Calculated properties

At the r2SCAN ΔSCF level, the O vacancy (V_O) in cuprite Cu₂O (charge 0, atom: Cu with 1 O at 1.94 Å and 3 Cu at 2.43 to 2.44 Å, 1.5 Å from the defect) (remark: such values missed their lab check, which had only other elements) shows a Cu 2p binding energy shift with respect to the pristine bulk of -0.07 eV, an initial-state contribution to the Cu 2p core-level shift relative to the perfect crystal of -0.09 eV and a ΔEB(Cu 2p) due to final-state effects (vs. the pristine host) of 0.02 eV.